Computed values

crystal  space group  theory  remark  mixing energy relative to HgCd₃Te₄ and HgMg₃Te₄ in the R3m structure [meV atom⁻¹]
Cd₅Hg₂MgTe₈  No. 6  HSEsol  doubtful: it includes the strain energy of another functional's geometry  0.244